Crystal & Space group & Case & Functional & Remark & Result \\
\hline
diamond cubic Si & Fd-3m & interstitial H, net spin 0 μB at charge +1 and 1 μB at charge 0 & HSE & one charge is never the lowest (negative U); such energies were too low in their lab check & vertical emission energy if radiative (electron capture at charge +1) 0.15 eV; vertical photoionization energy (electron release from charge 0) 0.24 eV; vertical emission energy if radiative (hole capture at charge 0) 0.90 eV; vertical photoionization energy (hole release from charge +1) 0.99 eV \\
reaction GaCl(OH)(g) + e⁻ → Ga(OH)(g) + Cl⁻(g) & - & - & B2GP-PLYP-D3(BJ)//ωB97X-D3(BJ) & not checked against measurements & thermochemical threshold energy at 0 K -1.39 eV \\
Al on Ta's site in amorphous TaC & - & mean over sites & RPBE on r2SCAN geometries & not checked against measurements; a learned potential made the glass; some hops don't start from their lowest state; some hops end in hardly any well; sites were chosen for an easy hop of the host's atom & barrier to hop into a neighbouring Ta vacancy 0.25 eV \\
rutile germanium(IV) oxide & P4_2/mnm, #136 & Zn_Ge defect, global-minimum configuration found for each charge state & DD-r2SCAN & the supercell may bias an open shell's anisotropy; not checked against measurements & lowest principal value of the elastic dipole (positive if it expands the crystal) (charge -1, Fermi level at the valence band top) 5.5 eV; middle principal value of the elastic dipole (positive if it expands the crystal) (charge -1, Fermi level at the valence band top) 6.5 eV; highest principal value of the elastic dipole (positive if it expands the crystal) (charge -1, Fermi level at the valence band top) 13.7 eV \\